Computed values

TaWS2Se2 (#156), -1.2% (0001) biaxial strain; r²SCAN+D3(BJ); calculated electronic band gap: 0.00 eV
ordered In0.5Al0.5Sb (#46); DFT-PBEsol; ΔE relative to the F-43m configuration: -3.198 meV atom⁻¹
cuprite cuprous oxide, uniaxially strained by -1.5% along [111]; GW (G0W0 from LDA); calculated lowest direct bandgap: 1.352 eV [experiment: unstrained Cu2O (Pn-3m): band gap 2.0 eV (bulk)]
Y3Ga2N5 (#12); DFT-PBEsol; average electron effective mass: 0.39 m_e
AgSrLaTeO6 (#216), keeping the AgBaLaTeO6 lattice; DFT (r2SCAN); calculated electronic band gap: 0.74 eV
HfSnO4 (#115); SevenNet-l3i5 (machine-learned potential); lowest ω_opt(Γ) (< 0 if imaginary): 39.93 cm⁻¹
YInN2 (#156); GW (G0W0 from PBE); calculated lowest direct bandgap: 1.205 eV
Hf2Zr2Ti3N7 (#160); DFT-PBEsol (remark: doubtful: it includes the strain energy of another functional's geometry); enthalpy of formation: -2.13 eV/atom
α-quartz silica, (0001) biaxial strain, ε∥ = +1%, ε⊥ = 0; DFT-PBE (remark: doubtful: the differences between the cells may be largely numerical noise or rounding); average electron effective mass: 0.54 m_e [experiment: SiO2 (amorphous): electron mass 0.5 m_e (film, tunnelling effective mass, thermally grown thin oxide, Fowler-Nordheim tunnelling)]
ordered Mg0.2Cd0.8Ag (#123), -3% (110) biaxial strain; PET-OMAD-S (machine-learned potential); volume: 17.3 Å³/atom
CoNi2Cu (P2/m), -1.2% biaxial strain in the (010) plane; DFT (LDA); calculated electronic band gap: 0.00 eV
ordered Ga0.5Al0.5N (#8), Cm chemical order, 44% hetero-pairs; DFT-PBE; calculated electronic band gap: 2.74 eV
Ge2NF (Aem2); DFT-PBEsol; average electron effective mass: 0.28 m_e
WReS4, atomically thin sheet; DFT (r2SCAN) (remark: doubtful: it includes the strain energy of another functional's geometry); enthalpy of formation: -0.60 eV/atom
Fe2Co2Ni (#160); DFT-PBE; volume: 11.3 Å³/atom
BaSrRu2O6 (#38), -2.4% (001) biaxial strain; DFT-PBEsol; longest center-to-vertex distance in the Sr coordination polyhedron: 2.553 Å; strain along the (001) plane normal: 2.513 %